Computed values

| Compound | System | Functional | Remark | A_iso(⁷⁵As) [MHz] | ⁷⁵As anisotropic hyperfine constant b (A∥ = a + 2b) [MHz] |
|---|---|---|---|---|---|
| ZB gallium arsenide | (B_Ga + Ga_As) complex, charge +1, spin 1/2, about Cs symmetry, nucleus: As with 1 B at 2.14 Å and 3 Ga at 2.47 to 2.49 Å, 3.47 Å from the atom with the most spin, mean of 2 alike | DD-PBE0 on HSE06 geometries | probably depends on the cell's size; the isotropic part lacks core polarization | 16.6 | 4.11 |